Computed values

Within LAK on r2SCAN geometries, an O atom (neighbours Ga at 1.84 Å (which has 4 O), Zn at 1.88 Å (3 O), Zn at 1.97 Å (5 O); 2.45 Å from the defect) at interstitial H (charge 0; as H on metal; nearest metals Zn at 1.7 Å, Zn at 1.7 Å, Ga at 2.8 Å, Zn at 2.8 Å and Zn at 3.1 Å) in In-Ga-Zn oxide (amorphous, 1:3:6 metal atomic ratio) (remark: a learned potential made the glass; the structure isn't a minimum in HSE06; this form is never the stable one in HSE06) is found to have a local s spin magnetization inside the PAW sphere of 0.003 electrons and an atomic p spin population (PAW sphere) of 0.108 electrons.